DFT results

formula, space group, system, method, remark, harmonic mean of the directional hole effective masses [mₑ]
ordered YIn₁.₅Al₀.₅N₃, "Cm, no. 8", fixed Y₂Sc₃AlN₆ cell, DFT (PBEsol), doubtful, 0.295